Calculated properties

When Eu$_{5}$Ni$_{6}$Pb$_{4}$Sn$_{14}$ [F$\bar{4}$3m] is calculated with PBE+U, the volume is 25 Å^3/atom.
When MgCdS$_{2}$ [P3m1] is calculated with PBE, the volume is 25 Å^3/atom.
When TiV$_{2}$NbO$_{8}$ [Pmmm] (P = 20 GPa) is calculated with SevenNet-0 (machine-learned potential), the volume is 10 Å^3/atom.
We ran PBE+D3(BJ) on Hf$_{2}$Pt$_{2}$SSe$_{7}$ [P3m1] and found that its volume is 22 Å^3/atom.
We ran PBE on CdZn4S5 [I-4m2] (+1% biaxial strain in the (110) plane) and found that its volume is 21 Å^3/atom.
We ran MACE-MPA-0 (machine-learned potential) on C3Ge2Si [P3m1] and found that its volume is 12 Å^3/atom.
We ran LDA on Ge3Si [P3m1] (+0.75% biaxial strain in the (0001) plane) and found that its volume is 21 Å^3/atom.
We ran PBE+D3(BJ) on FeNbSe$_{4}$ [Cm] (ε$_{biax}$ = +1% in the (100) plane) and found that its volume is 20 Å^3/atom.
We ran PBE on rhombohedral cesium trichlorogermanate (+1.5% axial strain in the [1$\bar{1}$00] direction) and found that its volume is 34 Å^3/atom.
We ran MACE-MPA-0 (machine-learned potential) on pyrochlore Bi2Sn2O7 [Fd-3m] (+2% uniaxial strain along [001]) and found that its volume is 14 Å^3/atom.
We ran PBE+SOC on rocksalt hafnium(IV) carbide and found that its volume is 13 Å^3/atom.
We ran PBEsol+D3(BJ) on Hg$_{5}$S$_{4}$Se [I$\bar{4}$m2] and found that its volume is 26 Å^3/atom.